| crystal | system | theory | remark | vacuum-level difference ΔE_vac between the two sides (absolute value) [eV] | ΔIP vs. bare film (bulk VBM reference, mean of both surfaces) [eV] |
|---|---|---|---|---|---|
| substrate-free Hf0.5Zr0.5O2 film 6 cation layers thick, cut parallel to the (010) plane of the non-polar Pbcn crystal | indices based on a 4.9 × 5.7 × 5.2 Å unit cell, layered Hf/Zr ordering, 2 adsorbed H2O per face, 26 Å² surface cell | HSE06 on r2SCAN+rVV10 geometries | not checked against measurements; it may have no barrier to the lower form; sensitive to the arrangement of H; only metastable | 0.58 | -1.27 |